Simulation summary

h-BN in P63/mmc, complex formed by an oxygen dopant on a nitrogen site and a hydrogen interstitial defect, at the measured lattice, charge +1, spin 1/2, about Cs symmetry, nucleus: B with 3 N at 1.43 to 1.45 Å, 2.97 Å from the atom with the most spin, mean of 2 alike / HSE06 (remark: in a test radical the isotropic part was over 25% off the all-electron value) / isotropic hyperfine parameter a for ¹¹B -3.95 MHz / axial part b of the boron-11 hyperfine tensor (where A∥ = a + 2b) -0.88 MHz